DFT results

* gaseous W((CH3)3CNH)Cl4: ωB97X-D3(BJ) dipole moment μ 4.05 D
* α-cristobalite SiO₂(101) with 4.9 × 10¹⁴ F atoms per cm², etch step (*O)3SiF + CF3(g) → (*O)2SiF• + *OCF3 (CF3• breaking the Si-O back bond, from the O side), periodic surface cell, 1.63 nm² in area: rev-vdW-DF2//r2SCAN+rVV10 (remark: not checked against measurements) reactant adsorption energy before reaction (negative means binding) -0.15 eV, best-site reaction energy, ΔEr, with the separated reactants as the zero of energy 1.51 eV
* gas-phase reaction Mo(CO)5(NMe3) → Mo(CO)4(NMe3) + CO: a collision-limit estimate on r2SCAN-D4//PBE0-D3(BJ) (remark: not checked against measurements) log10 of an upper bound on the high-pressure rate constant in s⁻¹ at 200 °C 0.4, log10 of an upper bound on the high-pressure rate constant in s⁻¹ at 300 °C 3.4, log10 of an upper bound on the high-pressure rate constant in s⁻¹ at 400 °C 5.5
* a-HfO₂ with OH coverage of 6.7 nm⁻², C atom (bonded to O and 2 C, and to O of the surface) of intact adsorbed acetone, adsorbed at a surface density of 0.84 × 10¹⁴ per cm²: HSE06 ΔSCF on r2SCAN+rVV10 geometries (remark: not checked against measurements; one small patch, and a learned potential made the glass; a bond of the surface opens) core-level C 1s binding-energy shift (relative to C bonded to O and 2 C in gaseous acetone) -1.16 eV
* amorphous Al2O3 with 7.2 OH per nm², WF6 adsorbed on a full inhibitor layer of bis(dimethylamino)dimethylsilane (bound by SiMe2(NMe2)2 + H* → SiC4H12N* + C2H7N; 1.8 per nm²), less one molecule per cell,, 1.11 nm² cell: r2SCAN+rVV10 (remark: not checked against measurements; includes a rearrangement of the surface; one patch of a glass that a learned potential made; the slab has a lower form) molecular adsorption energy (negative if bound) -1.09 eV
* N-doped amorphous Ga-Zn-O (one N_O, Ga:Zn = 1:1), O site, first coordination shell in the undefected structure: 3 Ga at 1.88, 1.88, 1.97 Å: HSE06 hybrid DFT (remark: a learned potential made the glass; not checked against measurements, and a related check on crystals missed; a single hole may be bound too weakly; one site in one model) donor ionization energy (+/0) 1.75 eV, charge-state transition level (0/-) under the CBM 1.38 eV, charge-state transition level (+/0) referenced to the VBM 1.42 eV, acceptor ionization energy (0/-) 1.79 eV
* the aqueous reaction H2O + SnH3(GeH3) → GeH3(OH) + SnH4, undissociated molecules at 1 mol/L in pure water, no explicit solvent: LC-ωPBE-D3(BJ)/SMD//B3LYP-D4 (remark: checked against only a few measurements) G(products) − G(reactants) at 25 °C 19.4 kJ/mol
* the gas-phase dissociative electron attachment e⁻ + TeMeCl → TeMe⁻ + Cl: ωB97M-V//ωB97X-D3(BJ) (remark: not checked against measurements) thermodynamic threshold energy at 0 K 0.99 eV
* IGZO (R3m, no. 160), In-site W (WIn): DD-RSH-CAM minimum W–O interatomic distance in charge state +3 1.87 angstrom, off-center displacement of W (charge state +3) 0.10 angstrom, minimum W–O interatomic distance in charge state +2 1.94 angstrom, off-center displacement of W (charge state +2) 0.05 angstrom, minimum W–O interatomic distance in charge state +1 2.03 angstrom, off-center displacement of W (charge state +1) 0.01 angstrom
* gas-phase reaction SiH3(NiPr2) + NH3 → SiH3(NH2) + HNiPr2: transition-state theory on ωB97M-V//PBE0-D3(BJ) (remark: not checked against measurements; the barrier from the reactants' complex may be much higher) lg(k′/s⁻¹) at 200 °C and 100 Pa coreactant partial pressure, pseudo-first-order -11.8, lg(k′/s⁻¹) at 300 °C and 100 Pa coreactant partial pressure, pseudo-first-order -9.5, lg(k′/s⁻¹) at 400 °C and 100 Pa coreactant partial pressure, pseudo-first-order -7.8
* the reaction CH2CH* → C2H2* + H* on Ni/Si-terminated NiSi(010) (axes b < a < c): rev-vdW-DF2 d(C–H) at the transition state for the bond being cleaved 1.55 angstrom, abs(ν_imag) at the TS, rigid slab 1074 cm^-1, net QTAIM charge on the adsorbate in the transition state -1.61 e, zero-point vibrational energy correction to the forward reaction barrier -0.15 eV
* OSG (SiCOH) with two methyl groups per three Si atoms (modeled as Si₂₇C₁₈O₄₅H₅₄), reaction Si-O + H2O → Si-OH + H-O of one molecule with one Si-O bond, unreacted molecule beside one Si–O bond (1.61 Å, chosen for a low saddle-point energy), Si under attack 4-fold coordinated by O, leaving O 2-fold by Si at 133° to the bond: r2SCAN+rVV10 (remark: the glass is a bond-switching model) net atomic charge on the attacked Si (Bader) 3.27 e, Bader charge on the leaving O atom -1.63 e, Bader charge of the molecule-derived O -1.27 e, Bader effective charge of the H atom that undergoes transfer 0.63 e
* amorphous multicomponent oxide with In, Ga and Zn cations in a mole ratio of 1:2:1, Zn atom (bonded to 5 O at 1.94 to 2.13 Å), pristine, quenched model 2: HSE06 on r2SCAN geometries (remark: such values missed their lab check; a learned potential made the glass) ⁶⁷Zn quadrupole coupling constant (C_Q) 22.4 MHz
* amorphous silicon oxycarbide with 9% C and no H (modelled as Si42C10O64), reaction Si-C + NH3 → Si-NH2 + H-C of one molecule with one Si-C bond, lowest found in a search over such bonds: r2SCAN on r2SCAN+rVV10 geometries (remark: the same calculation in r2SCAN+rVV10 missed its lab check on reaction energies; the glass is a bond-switching model) ΔrE relative to the infinitely separated molecule and glass, negative if exoergic -1.82 eV
* gaseous TiOF⁻, triplet, anion of: fluorooxotitanium: ωB97X-D3(BJ) (remark: a ground state's spin is unsure) Hirshfeld charge on Ti -0.02 e, Hirshfeld charge on O -0.58 e, Hirshfeld charge on F -0.40 e, Hirshfeld Nα − Nβ for the Ti atom 2.01, Hirshfeld Nα − Nβ for the O atom -0.03, Hirshfeld Nα − Nβ for the F atom 0.02
* NHNH(ads) → NHN(ads) + H(ads) on the Ir(211) surface: harmonic transition-state theory on RPBE//rev-vdW-DF2 log10 of the rate constant of the forward reaction in s⁻¹ at 200 °C 1.2, log10 of the rate constant of the forward reaction in s⁻¹ at 300 °C 3.3, log10 of the rate constant of the forward reaction in s⁻¹ at 400 °C 4.8, 300 °C reverse rate constant per site at unit coverages, log10(k/s⁻¹) 0.7, log10 of the reaction probability per incident gas molecule at 300 °C 0.0
* hexagonal Laves phase Be₂W, r2SCAN-optimized geometry: PBEsol + Boltzmann transport with a constant relaxation time (remark: the same calculation in r2SCAN missed its lab check on Hall coefficients for a constant mean free path; the mean Hall coefficient's sign depends on the scattering that is assumed) initial slope dρ_H/dB of the ordinary Hall resistivity for B ∥ a at 295 K (negative if electron-like) -4.69 ×10⁻¹⁰ m³/C, normal Hall coefficient at 295 K in a weak magnetic field parallel to c (negative for n-type conduction) 0.645 ×10⁻¹⁰ m³/C, ordinary RH at 295 K (low-field limit, directional average, negative if electron-like) -2.91 ×10⁻¹⁰ m³/C
* Ti interstitial within a freestanding 1T-PtSe₂ monolayer: rev-vdW-DF2 (remark: such values missed their lab check) charge-state transition level (2+/+) referenced to the VBM -0.62 eV, charge-state transition level (2+/+) under the CBM 1.92 eV, Fermi-level position of the +2/+1 charge-state transition, with the vacuum level as zero -6.48 eV, charge-state transition level (+/0) referenced to the VBM 0.15 eV, donor ionization energy (+/0) 1.16 eV, Fermi-level position of the +1/0 charge-state transition, with the vacuum level as zero -5.71 eV
* P42/nmc-phase ZrO₂ whose cation sites are 12.5% Al and whose anion sites are 6.25% F, zero pressure, one Zr₂₈Al₄O₆₀F₄ SQS: DFT (PBEsol) (remark: not checked against measurements; the tetragonal cell is distorted, and is tetragonal only on average) direction-averaged optical permittivity 5.15
* H-terminated Si(111) (one H per surface Si atom), reaction Si-H* + InMe3 → Si-InMe2* + CH4 (ligand exchange on a hydrogen-ended surface), simulation box cross-sectional area: 1.15 nm2: transition-state theory on HSE06-D3(BJ)//r2SCAN+rVV10 with a CCSD(T) cluster correction (remark: not checked against measurements) common logarithm of the reaction rate in s⁻¹ per open site under 1 Torr of reactant gas at 100 °C -11.8, common logarithm of the reaction rate in s⁻¹ per open site under 1 Torr of reactant gas at 200 °C -9.2, common logarithm of the reaction rate in s⁻¹ per open site under 1 Torr of reactant gas at 300 °C -7.5, common logarithm of the reaction rate in s⁻¹ per open site under 1 Torr of reactant gas at 400 °C -6.3, log10 of the rate constant (s⁻¹) for reaction from the adsorbed state at 100 °C -6.8, log10 of the rate constant (s⁻¹) for reaction from the adsorbed state at 200 °C -2.9
* P4mm PbZr₀.₅Ti₀.₅O₃(001) slab between two NiO₂-terminated LaNiO₃(001) electrodes held at the same potential, 17 cation planes thick, ending in PbO, ordered alloy, cubic perovskite LaNiO3 strained to fit the film, abrupt single-domain model: PBEsol with a finer k-mesh on r2SCAN+rVV10 geometries (remark: the same calculation in r2SCAN+rVV10 missed its lab check; the electrode is strained by up to 5.1%; sensitive to spin; carriers spilled into the film in r2SCAN+rVV10, so barriers and fields reflect a pinned band edge, not the interface; includes any change in the interface's bonding) ferroelectric modulation of the electron barrier height (polarisation away from minus towards the electrode) 1.10 eV
* solid In(C12H22N3)(Me)2 (C12H22N3 has SMILES CN(C)Cc1ccc(CNC(C)(C)C)[n-]1), molecular crystal, space group P21/c, 4 formula units per primitive cell, hypothetical packing copied from the Al analogue: rev-vdW-DF2 (remark: the real compound may be bridged, and far less volatile) average In–N bond length 2.341 angstrom, average In–C bond length 2.181 angstrom, nearest C–H distance between neighboring molecules 2.25 angstrom, shortest intermolecular H···H distance 2.15 angstrom, nearest N–C distance between neighboring molecules 3.27 angstrom, nearest In–C distance between neighboring molecules 4.20 angstrom
* ion-pair production in the gas phase (e + GaH₃(NH₃) → GaH₂(NH₃)⁺ + H⁻ + e): ωB97M-V//ωB97X-D3(BJ) (remark: not checked against measurements) thermodynamic threshold energy at 0 K 8.33 eV
* third intermediate in the aqueous cleavage of the Si-N bond of Si(NH2)2(OH)-NHSiH3 (a cluster model of silicon nitride) by water (helped by H3PO4), 3 further explicit waters, etchant at 1 mol/L, associative path; at this point: adduct: ωB97M-V/SMD//B3LYP-D4 Si-N Wiberg bond order (bond to the leaving group) 0.67, IAO charge on the central Si atom 1.75 e, q_IAO(leaving N) -1.19 e